Simulation summary

| crystal | space group | system | theory | remark | result |
|---|---|---|---|---|---|
| Co4 Ni1 Pt1 | P6/mmm | (112̄0) face, 6.0 Å film | PET-OMat-S (machine-learned potential) | - | surface energy 2.00 J/m2 |
| O6 Sc3 V1 | R3̄ | zirconium-on-scandium substitution, 16.7% Zr | HSE06 | doubtful | theoretical widest gap near the Fermi level 1.626 eV |
| L12 Pt₃In | Pm3̄m | magnesium-on-indium substitution, 1 in 8 | TM | doubtful: it includes the strain energy of another functional's geometry | substitution energy -0.42 eV |
| TiSnTaSe6 | P3m1 | I substituting for Se (site 6 of 6), 1 in 24 | LDA | doubtful: it includes the strain energy of another functional's geometry | substitution energy -0.22 eV |
| Ba2 O9 Pb1 Sr1 Zr2 | P3̄m1 | - | PBEsol | - | hole mass (harmonic mean over directions) 1.204 m_e |
| ordered Hg₀.₄Zn₀.₆S | Imm2 | - | r2SCAN | - | hole mass (harmonic mean over directions) 0.724 m_e |
| Cu1 Rh3 | P6̄m2 | - | HSE06 | doubtful: it includes the strain energy of another functional's geometry | formation energy 0.09 eV/atom |
| As1 La8 Si5 | I4̄ | neutral vacancy on the lanthanum sublattice (site 1 of 2), 28-atom cell, from the pure elements | HSE06 | doubtful: it includes the strain energy of another functional's geometry | formation energy 3.17 eV |